DFT results

Task: estimate the rev-vdW-DF2 result for the reaction Rh(chd)* + O* → Rh(cyclo[CH2CHCHCHCHCH])* + OH* on Rh(111) (chd: 1,3-cyclohexadiene) (remark: this method missed its lab check).
Answer: energy barrier measured from the isolated adsorbed reactants 0.99 eV